Calculated properties

LDA on PBEsol geometries run on tantalum heminitride (P-3m1), randomly placed Ta vacancies, Ta-site fraction 18%, overall site fraction 12.1/100 finished: density of states at the Fermi level = 0.43 states/(eV atom)
RPBE on rescaled r2SCAN geometries run on IrAl (Pm-3m), free-standing 1.12 nm thick (111) film, 13 atomic layers, both faces Al-terminated finished: density of states at the Fermi level = 0.319 states/(eV atom)
PBEsol run on moly disilicide (I4/mmm), randomly placed interstitial O atoms, 12.2 for every 100 atomic sites of the perfect crystal (remark: a cell changed shape, which a film might not allow; not fully relaxed) finished: density of states at the Fermi level = 0.17 states/(eV atom)
LDA on PBEsol geometries run on HfAl (Cmcm), randomly placed Al vacancies, Al-site fraction 12%, overall site fraction 6.2/100 finished: density of states at the Fermi level = 0.73 states/(eV atom)
r2SCAN on PBEsol geometries run on elemental tantalum (Im-3m), randomly placed Si atoms on Ta sites, 6.0 for every 100 atomic sites of the perfect crystal finished: density of states at the Fermi level = 1.1 states/(eV atom)
PBEsol run on cobalt monoaluminide (Pm-3m), free-standing 1.4 nm thick (110) film, 7 monolayers finished: density of states at the Fermi level = 0.437 states/(eV atom)
RPBE on rescaled r2SCAN geometries run on niobium monophosphide (I4_1md), free-standing 0.66 nm diameter [110] nanowire, modeled as a periodic Nb5P5 cell of 10 atoms (remark: partly reconstructed from the ideal cut) finished: density of states at the Fermi level = 0.482 states/(eV atom)
r2SCAN on PBEsol geometries run on elemental ruthenium (P6_3/mmc), randomly placed interstitial H atoms, 12.0 for every 100 atomic sites of the perfect crystal finished: density of states at the Fermi level = 0.73 states/(eV atom)